Calculated properties

monoclinic HfO2 [P21/c], S on O's site, on the 4e site with 3 Hf + 1 O neighbours at a mean 2.19 Å | DD-RSH-CAM (remark: an unsure finite-size correction) | transition level (4+/6+) above E_v 1.80 eV | transition level (4+/6+) below E_c 4.99 eV